Computed values

According to r2SCAN ΔSCF on r2SCAN+rVV10 geometries, a surface Mg atom (bonded to 5 O, and to O of the adsorbate; 0.1 Å above the adsorbate-free surface's top heavy atom; one of 2 alike) beside intact adsorbed acetylacetone (enol) on bare MgO(100) (coverage 0.71 per nm²) (remark: its calibration, in a metal, may not carry over; at best metastable, as a reacted form is lower) has a core-level Mg 2p3/2 binding energy (from the vacuum level of the adsorbate-free surface, calibrated to one measured line) of 53.72 eV. At the PBEsol ΔSCF on r2SCAN+rVV10 geometries level, a Mg atom (in C5H5Mg; bonded to 5 C, and to 3 Rh of the surface) of reacted MgCp2 (split into C5H5Mg (on Rh) and C5H5 (on Rh)) on bare Rh(111) (coverage 1.01 per nm²) (remark: its lab check passed, but had no case like this; its calibration, in a metal, may not carry over; other products may be lower) shows a core-level Mg 2p3/2 binding energy (from the Fermi level, calibrated to one measured line) of 49.38 eV.